DFT results

compound & symmetry & case & method & remark & result \\
\hline
cubic CaLa2O4 & Fd-3m & - & DFT-LDA & - & volume 17.7 Å³ per atom \\
FeNb2S6 & Cc & - & HISS & - & magnetic moment 0.00 μB per atom \\
Au3GaSbBi & P21/m & - & MACE-MPA-0 (machine-learned potential) & - & bulk modulus 57 GPa \\
orthorhombic Au2V & Cmcm & -1.5% uniaxial deformation along [100] & GGA-PBEsol & - & longest distance from Au to its first shell of neighbours 2.795 Å; mean transverse strain 0.549 % \\
Hf4Ag3PdCu4 & Pmm2 & - & SOGGA & doubtful: it includes the strain energy of another functional's geometry & energy relative to the I4mm order -1.685 meV/atom \\
tetragonal Cl4Cs2I2W & I4/mmm & - & GGA-PBEsol & - & volume 32.8 Å³ per atom \\
rhombohedral NiSe2 & R-3m & - & PBEsol+DMFT & - & largest lasting moment of a d shell in the paramagnet 0.139 μB; largest instantaneous moment of a d shell 1.101 μB; mass enhancement of the quasiparticles 1.224 \\
tetragonal CuRhTi6 & I4/mmm & - & rVV10 & doubtful: it includes the strain energy of another functional's geometry & formation energy -0.24 eV per atom \\
TiNbRh2Cu & Ama2 & - & r2SCAN+rVV10 & - & formation energy -0.33 eV per atom \\
Ni2GeSe4 & Fd-3m & - & HSE & doubtful: the run may have ended in a false, metastable or unconverged electronic or spin state & density of states within about 0.4 eV of the Fermi level 0.539 states/eV per atom \\
tetragonal AlNTa & P4/nmm & - & HSE12 & - & calculated band gap 0.00 eV \\
SrAgGe3 & I4mm & - & BEEF-vdW & - & volume 23.3 Å³ per atom \\